Within r²SCAN, orthorhombic Mg2CaTe3 (space group Cmcm, no. 63) is found to have an average nearest-neighbor distance around Ca (CN = 4) of 3.101 Å.
Within r²SCAN, triclinic Mg3CaAs2N6 (space group P1, no. 1) is found to have an average nearest-neighbor distance around Ca (CN = 4) of 2.371 Å.
Within HSE06, monoclinic ordered Sr1.5Ca1.5Ga2As4 (space group C2, no. 5) is found to have an average nearest-neighbor distance around Ca (CN = 4) of 3.058 Å and an average nearest-neighbor distance around Sr (CN = 4) of 3.094 Å.